Computed values

acac/Mo(321), 1.11 nm² cell, acac: acetylacetonate by rev-vdW-DF2 (remark: at best metastable in rev-vdW-DF2; a forced packing, past saturation) → surface work function at 5.4 adsorbates/nm² 3.73 eV, Δq_Bader per adsorbate (mean, negative for electron gain) at 5.4 nm⁻² -0.78 e